Within r2SCAN+U, NiFeTi2O6 (P1) is found to have a formation energy of -2.54 eV per atom.
ordered Mg$_{0.25}$Zn$_{0.75}$O (Pmn2$_1$) was studied in HSE06, where its formation energy equals -1.84 eV per atom.
PbSiC2 (P3m1) was studied in PBEsol, where its formation energy equals 0.85 eV per atom.
Ni$_{14}$Y$_{21}$CsSi$_{14}$Cl$_{14}$ (P-3) was studied in r2SCAN+rVV10, where its formation energy equals -1.42 eV per atom.
Within r²SCAN, Zr(CN2)2 (P42/mnm) is found to have a formation energy of -0.55 eV per atom.
Within r²SCAN, NaIn2O4 (Fd-3m) is found to have a formation energy of -1.52 eV per atom.
Ti$_2$Na$_2$Ge$_2$O (I4/mmm) was studied in r²SCAN, where its formation energy equals -1.03 eV per atom.
Within r²SCAN, Zr$_2$Sc$_2$N$_3$ (C2/m) is found to have a formation energy of -1.77 eV per atom.